- CrFCl2 (space group Immm), +2% biaxial strain in the (001) plane: TASK net moment 0.75 μB per atom
- Co$_2$Ru$_5$ (space group C2/m), 120° spin-spiral state: LDA net moment 0.00 μB per atom
- CrV$_2$ZrC$_4$ (space group R3m), using the ZrNb$_2$CrC$_4$ cell parameters: PBEsol net moment 0.22 μB per atom
- AgMnS2 (space group R3m), on the lattice of AgMnSe2: PBEsol net moment 1.00 μB per atom